Computed values

When the reaction HfCp2Me2 → Hf(C5H5)2Me* + Me* (HfCp2Me2 = bis(cyclopentadienyl)dimethylhafnium) at a full inhibitor layer of bis(dimethylamino)dimethylsilane (bound by SiMe2(NMe2)2 → SiC4H12N* + C2H6N*; 1.3 per nm²), less one molecule per cell, on bare (110) face of tungsten (1.48 nm² cell, gas at 10 Pa) is calculated with transition-state theory on optB88-vdW//r2SCAN+rVV10 (remark: not checked against measurements; with estimated vibrations), the log₁₀ of the forward reaction rate per surface site (s⁻¹) at 250 °C, back reaction ignored is 4.1. When the gas-phase reaction ZnMeBr → ZnMe + Br is calculated with ωB97M-V//PBE0-D3(BJ), the bond dissociation enthalpy (BDE) at 298 K is 394.5 kJ mol⁻¹, the Gibbs energy change on reaction at 298 K and 1 bar is 356 kJ mol⁻¹, the Gibbs energy change on reaction at 500 K and 1 bar is 329 kJ mol⁻¹ and the Gibbs energy change on reaction at 700 K and 1 bar is 303 kJ mol⁻¹. When the reaction RhCp(CO)* → Rh(Cp)* + CO* on Rh(211) is calculated with harmonic transition-state theory on optB88-vdW//rev-vdW-DF2 (remark: the same calculation in rev-vdW-DF2 missed its lab check on barriers), the log10(k$_{1}$/s⁻¹), forward step, T = 200 °C is 9.3, the log10(k$_{1}$/s⁻¹), forward step, T = 300 °C is 9.9, the log10(k$_{1}$/s⁻¹), forward step, T = 400 °C is 10.4 and the log10(k$_{rev}$/s⁻¹) at 300 °C, per site at unit coverages is 8.3. We ran scalar-relativistic MP2 on an isolated pair of neutral Mo and Tc atoms (lowest electronic state found, spin-unrestricted) (remark: unlike r2SCAN's) and found that its number of excess majority-spin electrons at a distance of 0.45 Å is 1, its number of excess majority-spin electrons at a distance of 0.5 Å is 1 and its number of excess majority-spin electrons at a distance of 2 Å is 3. When Ru on Ta's site in amorphous Ta50N32O18 (mean over sites) is calculated with RPBE on r2SCAN geometries (remark: not checked against measurements; a learned potential made the glass; some hops differ from the host atom's; sites were chosen for an easy hop of the host's atom), the binding energy to a neighboring Ta vacancy (positive = attractive) is -0.29 eV. When the gas-phase dissociative ionization e⁻ + SiMe3(dmp) → SiMe2(dmp) + CH3⁺ + 2 e⁻ (dmp: 3-dimethylaminopropyl) is calculated with r2SCAN-D4//ωB97X-D3(BJ) (remark: not checked against measurements), the thermochemical threshold at 0 K is 13.72 eV. We ran CCSD(T)//ωB97X-D3(BJ) on electron-attachment-induced GeH$_{3}$ loss from gas-phase Ga(GeH$_{3}$)Cl$_{2}$ giving GaCl$_{2}$⁻ (remark: not checked against measurements) and found that its thermochemical threshold at 0 K is -0.21 eV. We ran transition-state theory on optB88-vdW//r2SCAN+rVV10 on the reaction HfCp(NMe2)3 → C11H22HfN3* + H* (by C-H scission; HfCp(NMe2)3 = (cyclopentadienyl)tris(dimethylamido)hafnium) at a full inhibitor layer of ethanethiol (bound by EtSH → C2H5S* + ½ H2; 6.3 per nm²) on bare (0001) face of ruthenium (1.57 nm² cell, gas at 10 Pa) (remark: not checked against measurements; a product has no bond to the surface, and might desorb; an unconfirmed saddle; assumes that the H is carried off; with estimated vibrations) and found that its log10 of the site-normalised net rate (s⁻¹) at 150 °C, parallel reactions not considered is -29.9, its log10 of the site-normalised net rate (s⁻¹) at 250 °C, parallel reactions not considered is -25.5 and its log10 of the site-normalised net rate (s⁻¹) at 350 °C, parallel reactions not considered is -22.5. We ran HSE06 on an added P atom (bonded to 3 O at 1.61 to 1.65 Å; 3.1 Å into the amorphous SiO2 from the interface) at a Si dangling bond (backed by three O) with P in place of the Si (charge 0; 3.1 Å into the amorphous SiO2 from the interface) in a stack of SiO$_{2}$/Si(001) stack (remark: one small model of the interface) and found that its q_P (IAO, ground state) is 1.32 e. When Zr-site Y in triclinic ordered Hf$_{0.5}$Zr$_{0.5}$O$_{2}$ (P$\bar{1}$, #2) (an ordered alloy) is calculated with HSE06 (remark: not checked against measurements), the upper limit of the stable charge-state range is 1 e and the lower limit of the stable charge states is -1 e. We ran B2GP-PLYP-D3(BJ)//ωB97X-D3(BJ) on the gas-phase electron-impact dissociative ionization SiI$_{2}$ + e⁻ → I⁺ + SiI + 2e⁻ (remark: not checked against measurements) and found that its thermochemical threshold at 0 K is 13.10 eV. We ran dielectric-dependent range-separated hybrid r2SCAN on O_Se in free-standing puckered monolayer SnSe (remark: a charge is only barely stable) and found that its most stable charge state for E$_{F}$ at midgap is 0.00 e, its largest stable q (signed) is 2 e and its lower limit of the stable charge-state range is -2 e. We ran DD-PBE0 on HSE06 geometries on interstitial C in β-Si3N4 (P63/m) (charge 0, spin 1, about Cs symmetry, nucleus: Si with 3 N at 1.71 to 1.74 Å and 1 C at 1.86 Å, 2.35 Å from the atom with the most spin) (remark: the isotropic part lacks core polarization) and found that its Fermi-contact hyperfine coupling a for silicon-29 is -41.9 MHz and its axial spin-dipolar term b of the ²⁹Si A-tensor (A∥ = a$_{iso}$ + 2b) is -3.69 MHz. We ran RPBE on a near-interface trivalent carbon defect (C in place of a top-layer Si, bound to three C) in model 4 of the polar-face SiO$_{2}$/4H-SiC stack (0.9 Å into the 4H-SiC from interface 1, the Si face, (0001), of 4H-SiC against SiO2, total charge 0, reaction: among the atoms of C• + NH3, a step that breaks Si-N and forms C-N) (remark: one path at one site in one model; a more direct path may be much lower; not checked against measurements) and found that its apparent activation energy relative to the separated neutral dangling bond and gas-phase NH$_{3}$ is 1.55 eV. When a free-standing (001) film of 6 cation layers cut from polar orthorhombic (Pca21) ZrO2 (polar axis c, with 1 × (O replaced by NH) on each face per 27 Å² cell, faces named by its polarization as cut) is calculated with r2SCAN+rVV10 (remark: not checked against measurements; the film left that phase as it relaxed, and what it became depends on the search), the mean bond distance to the cations for 2-coordinate NH on the negatively polarised face is 2.13 Å, the mean Bader charge on NH bonded to 2 cations at the negative polar face is -1.17 e, the average bond length of 2-fold coordinated O at the negative polar surface is 2.03 Å, the mean QTAIM charge of O coordinated by 2 cations at the negative-polarization surface is -1.29 e, the average bond length of 3-fold coordinated O at the negative polar surface is 2.06 Å and the mean QTAIM charge of O coordinated by 3 cations at the negative-polarization surface is -1.29 e. We ran harmonic transition-state theory on RPBE//rev-vdW-DF2 on the reaction SiH4* + Cl* → SiH3* + HCl* on Sc/Si-terminated ScSi(010) (axes c < a < b) (remark: the program warned about an electronic state; freeing the products takes more than this barrier; probably too high; no saddle, and the path may rise further; a reactant or product has no intact minimum) and found that its base-10 logarithm of the per-site forward rate constant in s⁻¹ at 200 °C and unit coverages is -12.8, its base-10 logarithm of the per-site forward rate constant in s⁻¹ at 300 °C and unit coverages is -8.1 and its base-10 logarithm of the per-site forward rate constant in s⁻¹ at 400 °C and unit coverages is -4.7. We ran PBEsol + dilute-defect thermodynamics on a vacant Si site in tetragonal molybdenum silicide (Mo$_{5}$Si$_{3}$) (I4/mcm, #140) (the 4a Si site) (remark: not checked against measurements) and found that its effective defect formation energy in the stoichiometric compound at low temperature is 1.64 eV. When Mo/Mo(110), single adatom at a close-packed step with alternating Mo and Sb edge atoms is calculated with r2SCAN+rVV10 (remark: this method missed its lab check on metal adatoms; the slab's magnetism may be an artefact; the added element's arrangement is assumed; one such structure, met by chance), the E$_{ads}$ relative to the isolated atom, incorporated or surface-restructured configuration is -5.701 eV. We ran PBE0-D3(BJ)//ωB97X-D3(BJ) on the gas-phase ion-pair formation e⁻ + In(EtCp)Me2 → InMe2⁺ + EtCp⁻ + e⁻ (remark: not checked against measurements) and found that its thermochemical threshold at 0 K is 6.66 eV. We ran RPBE//rev-vdW-DF2 on the surface reaction NCCN_ads → CCN_ads + N_ads on single-crystal Ir(211) and found that its activation energy from the adsorbed reactant is 0.49 eV. When the electron-induced ion-pair dissociation of gaseous CrO$_{2}$(NH$_{2}$)$_{2}$ into NH$_{2}$⁺ and CrO$_{2}$(NH$_{2}$)⁻ is calculated with ωB97M-V//ωB97X-D3(BJ) (remark: not checked against measurements; unsure, as CCSD(T) disagrees; the double hybrid and the other functionals disagree; a structure keeps a stray imaginary mode), the thermochemical threshold at 0 K is 11.24 eV. When the (111) intrinsic stacking fault in cubic gallium arsenide (GaAs) (F$\bar{4}$3m, #216) (under 3% compressive strain along the plane's normal, counting the work against that constant stress) is calculated with LDA on r2SCAN geometries, the fault-induced potential step ΔV (electron potential energy), crossing towards the cation face is -0.008 eV. We ran vdW-DF2 on BCl3 adsorbed on TiN(111), with a full layer of NH in the places of the next N (coverage 1.08 per nm², intact) (remark: not checked against measurements; an idealized termination) and found that its adsorption energy (negative if bound) is -0.44 eV. We ran HSE06 on r2SCAN geometries on heavily doped Ge (Fd-3m) with Bi substituting for 1.85% of the host atoms (8.1×10²⁰ cm⁻³) (periodic array of neutral dopants, at the undoped r2SCAN lattice, no spin-orbit coupling, conduction band edge taken at L) (remark: not checked against measurements) and found that its Fermi energy referenced to the CBM (RBA, dopant-free host, same electron density) is 0.428 eV and its N(E$_{F}$) of the undoped host with rigid bands filled to the same electron concentration is 5e+21 per eV per cm³. When gaseous Ge(OMe) (name: methoxogermanium) is calculated with r2SCAN-D4//ωB97X-D3(BJ) (remark: not checked against measurements), the vertical ionization potential is 7.01 eV, the adiabatic ionization energy (AIE) is 6.56 eV, the electron affinity at the fixed neutral geometry is 0.65 eV, the adiabatic electron affinity (AEA) is 0.82 eV and the anion vertical detachment energy is 0.96 eV. When Cl adatom on freestanding monolayer 1T-HfS$_{2}$ is calculated with r2SCAN+rVV10+SOC (remark: such values missed their lab check), the (+1/−1) charge transition level above the VBM is 0.52 eV, the (+1/−1) charge transition level below the CBM is 1.04 eV and the ε(+1/-1) − E$_{vac}$ is -6.12 eV. When the H-vacancy pair (H$_{\mathrm{i}}$–Va$_{\mathrm{Hf}}$) in monoclinic HfO$_{2}$ (in its lowest form at each charge) is calculated with HSE06 (remark: not checked against measurements), the Fermi level above E$_{V}$ at which the stable charge state changes between -1 and -3, for a hydrostatic volume change of -1.5% is 1.849 eV, the Fermi level above E$_{V}$ at which the stable charge state changes between -1 and -3, for a hydrostatic volume change of +1.5% is 1.740 eV, the ε(-1/-3) − E$_{VBM}$ at -2% biaxial (001) strain is 1.968 eV, the ε(-1/-3) − E$_{VBM}$ at +2% biaxial (001) strain is 1.697 eV and the defect level E(-1/-3) − E$_{v}$, uniaxially stressed along [100] to +1% strain is 1.747 eV. When monoclinic ZrO$_{2}$ (P21/c) in which strontium takes 6.25% of the metal sites by successively filling neighboring metal planes normal to the polar phase's c axis and is compensated by vacancies at 3.12% of the oxygen positions (stress-free, Zr30Sr2O62 cell) is calculated with r2SCAN+rVV10, the mean Bader charge on Sr atoms is 1.57 e, the mean Bader charge on Zr atoms is 2.68 e and the mean Bader charge on O atoms is -1.35 e. We ran LAK on r2SCAN geometries on an O atom (bonded to 3 In at 2.07 to 2.08 Å) in amorphous phase of In-Ga-Zn-O with 3:1:1 cation stoichiometry (defect-free, quenched sample 2) (remark: such values missed their lab check; a learned potential made the glass) and found that its ¹⁷O quadrupolar coupling constant C_Q is 4.66 MHz. We ran rev-vdW-DF2 on interstitial C in the subsurface of Si-terminated IrSi(011) (axes b < a < c, 1.3 C atoms/nm², most stable site up to 2.15 Å deep) (remark: a whole plane shifted sideways, so it may depend on the slab's size) and found that its maximum host-atom displacement Δr$_{max}$ is 0.40 Å and its elastic energy of the host crystal is 1.06 eV. When the aqueous conversion of [Zn(C6H4N3)(H2O)5]⁺ (octahedral, singlet, ligand bound by 1 ring N) to [Zn(C6H5N3)(OH)(H2O)3]⁺ (trigonal bipyramidal, singlet, ligand bound by 1 ring N, protonated at ring N) (balanced by liquid water; ligand, in any protonation state: benzotriazole) is calculated with r2SCAN-D4/SMD//B3LYP-D4 with no outer waters (remark: not checked against measurements), the standard ΔG at 25 °C is 18.0 kJ mol⁻¹. We ran B2GP-PLYP-D3(BJ)//ωB97X-D3(BJ) on gaseous NbF5(CO) (name: carbonylpentafluoroniobium) (remark: not checked against measurements; an electronic state is unsure) and found that its vertical ionization potential is 14.71 eV.